{"compound": "IrMnBaO6", "space_group": "P312", "method": "r2SCAN+U", "density-of-states mass of conduction electrons [m₀]": 5.2, "effective conduction band density of states (300 K) [per cm³]": 3e+20, "E(next same-spin CB) − E(lowest CB) [eV]": 0.46, "hole effective mass m_h* [m₀]": 3.0, "hole DOS effective mass [m₀]": 4.7, "effective density of states for holes at T = 300 K [per cm³]": 2.6e+20}
{"compound": "HfBa2Se4", "space_group": "I4/mmm", "method": "r2SCAN+rVV10", "density-of-states mass of conduction electrons [m₀]": 0.82, "effective conduction band density of states (300 K) [per cm³]": 1.9e+19, "E_CB2 − E_CB1 [eV]": 0.87, "hole effective mass m_h* [m₀]": 0.82, "hole DOS effective mass [m₀]": 1.9, "effective density of states for holes at T = 300 K [per cm³]": 6.6e+19}
{"compound": "MnRb2Cl5", "space_group": "I4mm", "method": "r2SCAN+U+rVV10", "density-of-states mass of conduction electrons [m₀]": 4.0, "effective conduction band density of states (300 K) [per cm³]": 2e+20, "E(next same-spin CB) − E(lowest CB) [eV]": 4.17, "spin splitting between the conduction band edges [eV]": 2.42, "hole effective mass m_h* [m₀]": 2.1, "hole DOS effective mass [m₀]": 1.4}
{"compound": "Be2BiRbCl8", "space_group": "R-3", "method": "r2SCAN+rVV10", "density-of-states mass of conduction electrons [m₀]": 7.4, "effective conduction band density of states (300 K) [per cm³]": 5.1e+20, "E_CB2 − E_CB1 [eV]": 0.00, "hole effective mass m_h* [m₀]": 6.7, "hole DOS effective mass [m₀]": 14, "effective density of states for holes at T = 300 K [per cm³]": 1.3e+21}
{"compound": "InTe", "space_group": "P63/mmc", "experiment": "InTe (tetragonal, I4/mcm): hole mass 0.26 m_e", "method": "r2SCAN+rVV10", "density-of-states mass of conduction electrons [m₀]": 0.62, "effective conduction band density of states (300 K) [per cm³]": 1.2e+19, "E_CB2 − E_CB1 [eV]": 0.48, "hole effective mass m_h* [m₀]": 0.26, "hole DOS effective mass [m₀]": 0.48, "effective density of states for holes at T = 300 K [per cm³]": 8.4e+18}
{"compound": "Li2LaInO4", "space_group": "I-42m", "method": "DFT (r2SCAN)", "density-of-states mass of conduction electrons [m₀]": 0.55, "effective conduction band density of states (300 K) [per cm³]": 1e+19, "E_CB2 − E_CB1 [eV]": 1.73, "hole effective mass m_h* [m₀]": 3.6, "hole DOS effective mass [m₀]": 8.6, "effective density of states for holes at T = 300 K [per cm³]": 6.3e+20}
{"compound": "V2O5", "space_group": "P2_1/c", "method": "r2SCAN+rVV10", "density-of-states mass of conduction electrons [m₀]": 2.0, "effective conduction band density of states (300 K) [per cm³]": 7.1e+19, "E_CB2 − E_CB1 [eV]": 0.00, "hole effective mass m_h* [m₀]": 6.5, "hole DOS effective mass [m₀]": 14, "effective density of states for holes at T = 300 K [per cm³]": 1.4e+21}
{"compound": "Ca11AlP9", "space_group": "Iba2", "method": "DFT (r2SCAN)", "density-of-states mass of conduction electrons [m₀]": 4.0, "effective conduction band density of states (300 K) [per cm³]": 2e+20, "E_CB2 − E_CB1 [eV]": 0.02, "hole effective mass m_h* [m₀]": 0.57, "hole DOS effective mass [m₀]": 0.57, "effective density of states for holes at T = 300 K [per cm³]": 1.1e+19}
{"compound": "CdCu2I3Br", "space_group": "Cm", "method": "r2SCAN+rVV10", "density-of-states mass of conduction electrons [m₀]": 0.25, "effective conduction band density of states (300 K) [per cm³]": 3.1e+18, "E_CB2 − E_CB1 [eV]": 1.53, "hole effective mass m_h* [m₀]": 1.5, "hole DOS effective mass [m₀]": 2.3, "effective density of states for holes at T = 300 K [per cm³]": 9e+19}
{"compound": "MnY2KO5", "space_group": "Immm", "method": "r2SCAN+U", "density-of-states mass of conduction electrons [m₀]": 1.7, "effective conduction band density of states (300 K) [per cm³]": 5.8e+19, "E(next same-spin CB) − E(lowest CB) [eV]": 2.03, "hole effective mass m_h* [m₀]": 2.9, "hole DOS effective mass [m₀]": 4.8, "effective density of states for holes at T = 300 K [per cm³]": 2.6e+20}
{"compound": "HfCu4S4", "space_group": "I-42m", "method": "DFT (r2SCAN)", "density-of-states mass of conduction electrons [m₀]": 1.0, "effective conduction band density of states (300 K) [per cm³]": 2.5e+19, "E_CB2 − E_CB1 [eV]": 0.32, "hole effective mass m_h* [m₀]": 2.3, "hole DOS effective mass [m₀]": 6.4, "effective density of states for holes at T = 300 K [per cm³]": 4e+20}
{"compound": "HgNpP2O8", "space_group": "C2/m", "method": "DFT (r2SCAN)", "density-of-states mass of conduction electrons [m₀]": 13, "effective conduction band density of states (300 K) [per cm³]": 1.1e+21, "E(next same-spin CB) − E(lowest CB) [eV]": 0.00, "hole DOS effective mass [m₀]": 23, "effective density of states for holes at T = 300 K [per cm³]": 2.8e+21, "VB1–VB2 splitting in the spin channel of the VBM [eV]": 0.02}
{"compound": "MoCr2YO6", "space_group": "R3", "method": "r2SCAN+U", "density-of-states mass of conduction electrons [m₀]": 5.0, "effective conduction band density of states (300 K) [per cm³]": 2.8e+20, "E(next same-spin CB) − E(lowest CB) [eV]": 0.00, "spin splitting between the conduction band edges [eV]": 0.95, "hole effective mass m_h* [m₀]": 4.3, "hole DOS effective mass [m₀]": 8.9}
{"compound": "KVO2(SeO4)·H2O", "space_group": "P2_1/c", "method": "DFT (r2SCAN)", "density-of-states mass of conduction electrons [m₀]": 4.7, "effective conduction band density of states (300 K) [per cm³]": 2.5e+20, "E_CB2 − E_CB1 [eV]": 0.00, "hole effective mass m_h* [m₀]": 15, "hole DOS effective mass [m₀]": 14, "effective density of states for holes at T = 300 K [per cm³]": 1.3e+21}
{"compound": "KTlCO3", "space_group": "C2/c", "method": "DFT (r2SCAN)", "density-of-states mass of conduction electrons [m₀]": 1.6, "effective conduction band density of states (300 K) [per cm³]": 4.9e+19, "E_CB2 − E_CB1 [eV]": 0.52, "hole effective mass m_h* [m₀]": 6.9, "hole DOS effective mass [m₀]": 13, "effective density of states for holes at T = 300 K [per cm³]": 1.2e+21}
{"compound": "Li4Y3UTe8", "space_group": "R-3m", "method": "r2SCAN+rVV10", "density-of-states mass of conduction electrons [m₀]": 0.89, "effective conduction band density of states (300 K) [per cm³]": 2.1e+19, "E(next same-spin CB) − E(lowest CB) [eV]": 0.00, "hole effective mass m_h* [m₀]": 26, "hole DOS effective mass [m₀]": 12, "effective density of states for holes at T = 300 K [per cm³]": 1.1e+21}
{"compound": "HgAgLiCl4", "space_group": "Imma", "method": "DFT (r2SCAN)", "density-of-states mass of conduction electrons [m₀]": 0.39, "effective conduction band density of states (300 K) [per cm³]": 6.1e+18, "E_CB2 − E_CB1 [eV]": 0.36, "hole effective mass m_h* [m₀]": 3.0, "hole DOS effective mass [m₀]": 8.6, "effective density of states for holes at T = 300 K [per cm³]": 6.3e+20}
{"compound": "CeLaO2S", "space_group": "P3m1", "method": "DFT (r2SCAN)", "density-of-states mass of conduction electrons [m₀]": 2.7, "effective conduction band density of states (300 K) [per cm³]": 1.1e+20, "E(next same-spin CB) − E(lowest CB) [eV]": 0.34, "spin splitting between the conduction band edges [eV]": 0.26, "hole effective mass m_h* [m₀]": 48, "hole DOS effective mass [m₀]": 19}
{"compound": "MnFrCl3", "space_group": "P6_3/mmc", "method": "r2SCAN+U+rVV10", "density-of-states mass of conduction electrons [m₀]": 3.5, "effective conduction band density of states (300 K) [per cm³]": 1.6e+20, "E(next same-spin CB) − E(lowest CB) [eV]": 0.14, "hole effective mass m_h* [m₀]": 9.3, "hole DOS effective mass [m₀]": 24, "effective density of states for holes at T = 300 K [per cm³]": 3e+21}
{"compound": "NaBC", "space_group": "P-6m2", "method": "DFT (r2SCAN)", "density-of-states mass of conduction electrons [m₀]": 0.63, "effective conduction band density of states (300 K) [per cm³]": 1.3e+19, "hole effective mass m_h* [m₀]": 0.38, "hole DOS effective mass [m₀]": 0.68, "effective density of states for holes at T = 300 K [per cm³]": 1.4e+19}
{"compound": "NbInSr2O6", "space_group": "C2/m", "method": "DFT (r2SCAN)", "density-of-states mass of conduction electrons [m₀]": 0.83, "effective conduction band density of states (300 K) [per cm³]": 1.9e+19, "E_CB2 − E_CB1 [eV]": 0.10, "hole effective mass m_h* [m₀]": 2.5, "hole DOS effective mass [m₀]": 6.1, "effective density of states for holes at T = 300 K [per cm³]": 3.8e+20}
{"compound": "TcCoF6", "space_group": "R-3", "method": "r2SCAN+U", "density-of-states mass of conduction electrons [m₀]": 17, "effective conduction band density of states (300 K) [per cm³]": 1.7e+21, "E(next same-spin CB) − E(lowest CB) [eV]": 0.01, "spin splitting between the conduction band edges [eV]": 0.93, "hole effective mass m_h* [m₀]": 6.7, "hole DOS effective mass [m₀]": 12}
{"compound": "MoNa4O2N2", "space_group": "P-1", "method": "DFT (r2SCAN)", "density-of-states mass of conduction electrons [m₀]": 1.0, "effective conduction band density of states (300 K) [per cm³]": 2.5e+19, "E_CB2 − E_CB1 [eV]": 0.38, "hole effective mass m_h* [m₀]": 6.5, "hole DOS effective mass [m₀]": 10, "effective density of states for holes at T = 300 K [per cm³]": 8.3e+20}
{"compound": "CsBiSiO4", "space_group": "P21/m", "method": "DFT (r2SCAN)", "density-of-states mass of conduction electrons [m₀]": 1.6, "effective conduction band density of states (300 K) [per cm³]": 5.3e+19, "E_CB2 − E_CB1 [eV]": 0.00, "hole effective mass m_h* [m₀]": 4.3, "hole DOS effective mass [m₀]": 7.0, "effective density of states for holes at T = 300 K [per cm³]": 4.7e+20}